First-principles data

Li3CrMo2O6 in C2/m | SOGGA11 (remark: not the ground state) | density of states N(E) averaged over approximately E_F ± 0.4 eV 0.239 states/eV per atom | spin polarisation near the Fermi level -22.67 % | largest atomic spin magnetic moment 1.801 μB